DFT results

Compound & Symmetry & Case & Theory & Remark & Result \\
\hline
Ca$_3$GeO & Imma & +0.75% biaxial strain in the (001) plane & GGA-PBEsol & without LO-TO splitting & highest phonon wavenumber at q = 0 (without LO–TO splitting) 377 cm^-1 \\
HfTiO$_6$ & Pm & - & r2SCAN+D3(BJ) & - & mass per unit volume 6.235 g/cc; mean nearest-neighbor separation 1.773 Å; a 3.971 Å; b-axis length 3.085 Å; c-axis length 7.063 Å; conventional-cell β 97.23 degrees \\